compound & symmetry & system & theory & remark & result \\
\hline
regular Si atom (as a self-trapping site) near the interface of nitrided SiO2 on Si(001) & - & 1.3 Å into the amorphous SiO2 from interface 1, at a site bonded to 2 N + 2 O, Fermi level at the VBM of Si & hybrid DFT (HSE06) & one site in one model; not checked against measurements & E$_{f}$(0) vs. as-built neutral site 0.00 eV \\
hexagonal lanthanum(III) oxide & P$\bar{3}$m1 & Ge$_{\mathrm{La}}$–Zr$_{\mathrm{La}}$ complex, charge +2, atom: Ge with 4 O at 1.76 to 1.81 Å, part of the defect & PBEsol ΔSCF on r²SCAN geometries & such values missed their lab check & Ge 2p core-level binding energy shift relative to substitutional Ge on the La site in charge state +1 0.02 eV \\
single layer of WSe$_{2}$ & - & one impact of a neutral 25 eV Ar atom, incident along the normal, on a line that passes 0.51 Å from Se at the top and 1.48 Å from W 1.7 Å below the top, slab at 0 K, depths below the host's highest atom, negative above it & r²SCAN molecular dynamics & one trajectory, not a mean & distance between the projectile and the closest atom at time 42.4 fs 2.46 Å; distance between the projectile and the closest atom at time 54.7 fs 2.37 Å; distance between the projectile and the closest atom at time 66.8 fs 2.67 Å; distance between the projectile and the closest atom at time 78.3 fs 3.14 Å; distance between the projectile and the closest atom at time 89.5 fs 3.63 Å; distance between the projectile and the closest atom at time 100.7 fs 4.13 Å \\
amorphous phase of In-Ga-Zn-O with 10:1:1 cation stoichiometry & - & In atom (with a share of the trapped electrons; neighbours O at 2.17, 2.20, 2.25 and 2.27 Å; nearest metal In at 2.98 Å; 1.91 Å from the defect) at an O vacancy holding one H (charge -1; as H on metal; the missing O was bonded to 4 In; nearest metals In at 1.7 Å, In at 1.9 Å, In at 2.6 Å, In at 2.6 Å and In at 4.0 Å) & DFT (r2SCAN) & a learned potential made the glass; it may ionize in a larger cell; metals trap two of the electrons, and in HSE06 such forms are almost never as stable as charge +1 & number of s electrons gained within the atom's sphere on introducing the defect 0.07 \\
Ga-Zn-O in the amorphous phase (Ga:Zn at. ratio 2:1) & - & O atom (bonded to 2 Ga and 1 Zn; to 3 Ga without the defect; 2.54 Å from the defect) at interstitial H (charge +1; as a hydroxyl; nearest metals Ga at 2.4 Å, Zn at 2.5 Å, Zn at 2.6 Å, Ga at 2.7 Å and Ga at 3.0 Å) & LAK on r²SCAN geometries & such values missed their lab check; a learned potential made the glass; includes a lasting rearrangement of the glass & oxygen-17 quadrupolar coupling C_Q 4.84 MHz \\
interfacial Nb in the Cu(111)/Ta-TaN(0001) coincidence interface (Ta-terminated TaN, WC structure type) & - & one solute atom per 0.66 nm², matched at 4:3 surface cells, rotated by 30°, TaN strained by -0.6% and -0.6% & RPBE & the same calculation in r2SCAN missed its lab check; an idealized interface, with no sites tried inside the TaN; the conductor would break within itself first & free-surface minus interface segregation energy per solute atom (Rice-Wang, negative = embrittling), with the solute on the Cu fracture surface 0.74 eV \\
bimolecular gas-phase exchange IrCl3 + SiH2I2 → IrCl2I + SiH2ClI & - & - & r²SCAN-D4//ωB97X-D3(BJ) & not checked against measurements; strong spin-orbit coupling is left out & activation enthalpy ΔH‡ at 298 K for the triplet pathway from isolated reactants -49.7 kJ/mol \\
In-Zn-O in the amorphous phase (In:Zn at. ratio 1:5) & - & O atom (neighbours Zn at 2.01 Å (which has 4 O), Zn at 2.01 Å (4 O), In at 2.16 Å (5 O), In at 2.27 Å (6 O)), defect-free, quenched sample 1, 1 eV broadening, energy scale calibrated to ZnO's measured peak & LAK with a full core hole on r²SCAN geometries & such values missed their lab check; a learned potential made the glass & O K-edge onset energy (σ = 0.25 Mb) 531.65 eV; center of gravity of the O K-edge absorption from 528 to 548 eV 538.22 eV; energy of the 1st of 2 peaks in the oxygen K-edge X-ray absorption spectrum 533.8 eV; O K-edge XAS peak position (peak 2 of 2) 536.8 eV \\
free-standing (110) slab of zinc blende (F-43m) GaN, 10 cation layers thick & - & indexed on a 4.5 × 4.5 × 4.5 Å cell, 2×2 cell, with 6 H2O taken up on each face per 57 Å² cell & r²SCAN+rVV10 & not checked against measurements & average bond length d$_{avg}$ in cation layer 1 from the surface (mean of both sides of the slab) 1.921 Å; average bond length d$_{avg}$ in cation layer 2 from the surface (mean of both sides of the slab) 1.933 Å; average bond length d$_{avg}$ in cation layer 3 from the surface (mean of both sides of the slab) 1.952 Å; average bond length d$_{avg}$ in cation layer 4 from the surface (mean of both sides of the slab) 1.947 Å; average bond length d$_{avg}$ in cation layer 5 from the surface (mean of both sides of the slab) 1.948 Å \\
β-Si$_{3}$N$_{4}$(0001) with 6.0 NH$_{2}$/nm² and 6.0 NH/nm² & - & band of the C-O stretch of CO bonded to Ru (the higher in wavenumber of 2 such; one mode per cell) at the reacting site after the step Ru(chd)(CO)3 → Ru(chd)(CO)2* + CO (chd = 1,3-cyclohexadiene), 1.5 nm² cell & rev-vdW-DF2 & such values missed their lab check in r2SCAN+rVV10; the product may have lower forms & harmonic wavenumber 1958 cm⁻¹ \\
iPrOH adsorbed on fluorinated monoclinic HfO2(001), with 7.6 bridging F per nm² & - & coverage 0.95 per nm², intact & r²SCAN+rVV10 & one of several forms of this termination; the surface is metastable, as it has a lower form & sum of the net atomic Bader charges over the adsorbate 0.07 e; adsorbate-induced shift of the vacuum level -0.81 eV \\
wurtzite aluminium nitride & P6$_{3}$mc & point defect Mn$_{\mathrm{Al}}$, charge 0, spin 2, about C3v symmetry, nucleus: Al with 4 N at 1.89 to 1.90 Å, 4.35 Å from the atom with the most spin, mean of 3 alike & r²SCAN on HSE06 geometries & - & e²qQ/h of ²⁷Al 1.57 MHz; spin density integrated over the atom's Voronoi cell 0.000 electrons \\